Computed values

Formula, Symmetry, Theory, Remark, Result
tetragonal ScAuF4, "P4/mmm, tetragonal", SevenNet-0 (machine-learned potential), doubtful: the cell is unstable against strain in DFT, elastic constant C11 150.6 GPa; elastic constant C12 116.8 GPa; elastic constant C13 79.83 GPa; elastic constant C33 235.0 GPa; elastic constant C44 -43.21 GPa
trigonal Cu3AuInSn, "P3m1, trigonal", SevenNet-l3i5 (machine-learned potential), doubtful: the cell is unstable against strain in DFT, elastic constant C11 107.9 GPa; elastic constant C12 100.8 GPa; elastic constant C13 85.08 GPa; elastic constant C33 115.7 GPa; elastic constant C44 -57.43 GPa
cubic ScLaAgCu, "F-43m, cubic", PET-OMat-S (machine-learned potential), -, elastic constant C11 83.54 GPa; elastic constant C12 54.39 GPa; elastic constant C44 -9.55 GPa
cubic AgGeSb, "F-43m, cubic", PET-OMAD-S (machine-learned potential), -, elastic constant C11 73.60 GPa; elastic constant C12 65.71 GPa; elastic constant C44 -16.25 GPa
tetragonal LiGaSe2, "P-4m2, tetragonal", BEEF-vdW, -, elastic constant C11 80.33 GPa; elastic constant C12 12.27 GPa; elastic constant C13 25.75 GPa; elastic constant C33 51.48 GPa; elastic constant C44 -149.1 GPa
rhombohedral TiSiCSn, "R3m, rhombohedral", PBEsol, doubtful: the cell is unstable against strain in DFT, elastic constant C11 94.67 GPa; elastic constant C12 79.94 GPa; elastic constant C13 61.48 GPa; elastic constant C33 274.8 GPa; elastic constant C44 -224.0 GPa
tetragonal AuPd4, "I4/mmm, tetragonal", EAM (force field), doubtful: the cell is unstable against strain in DFT, elastic constant C11 171.2 GPa; elastic constant C12 193.1 GPa; elastic constant C13 163.2 GPa; elastic constant C33 184.9 GPa; elastic constant C44 62.54 GPa
tetragonal MgVGe, "P4/nmm, tetragonal", SevenNet-l3i5 (machine-learned potential), -, elastic constant C11 87.26 GPa; elastic constant C12 87.77 GPa; elastic constant C13 60.32 GPa; elastic constant C33 147.8 GPa; elastic constant C44 16.88 GPa
rhombohedral BaGeF6, "R-3, rhombohedral", PBEsol, -, elastic constant C11 16.14 GPa; elastic constant C12 -2.70 GPa; elastic constant C13 2.45 GPa; elastic constant C33 27.74 GPa; elastic constant C44 15.03 GPa
cubic ZrPt3B, "Pm-3m, cubic", LDA, doubtful: the cell is unstable against strain in DFT, elastic constant C11 347.0 GPa; elastic constant C12 180.8 GPa; elastic constant C44 -55.26 GPa
tetragonal FrPb2F5, "I4/mmm, tetragonal", PET-MAD-S 1.6 (machine-learned potential), -, elastic constant C11 90.19 GPa; elastic constant C12 47.05 GPa; elastic constant C13 9.57 GPa; elastic constant C33 53.31 GPa; elastic constant C44 -3.85 GPa
Na2TlAsSe4, I-42m, PET-OMat-S (machine-learned potential), -, elastic constant C11 36.10 GPa; elastic constant C12 14.89 GPa; elastic constant C13 12.88 GPa; elastic constant C33 20.41 GPa; elastic constant C44 7.83 GPa